- Cr2SiO5 (space group I4_1/amd, #141), temperature: 600: HSE (remark: without scattering by spins) phonon thermal conductivity in the direction of highest conductivity at 600 K from HSE06 Boltzmann transport calculations 16.41 W/mK, mean lattice contribution to the thermal conductivity at 600 K with all elements monoisotopic (Boltzmann equation, HSE06) 13.41 W/mK, HSE06 lattice thermal conductivity in the a direction at 600 K from the phonon BTE 16.41 W/mK, HSE06 phonon thermal conductivity in the b direction at 600 K from Boltzmann transport theory 16.41 W/mK, BTE-predicted c-direction phonon thermal conductivity κ_ph at 600 K in HSE06 7.25 W/mK